Computed values

According to PBEsol, SbNbO4 in P-1 (lattice fixed to that of AsNbO4) (remark: without LO-TO splitting) has a top optical phonon of 884 cm⁻¹. According to SevenNet-0 (machine-learned potential), TiRu2IrO8 (titanium ruthenium iridium oxide) in Pmmm (remark: without LO-TO splitting) has a top optical phonon of 711 cm⁻¹.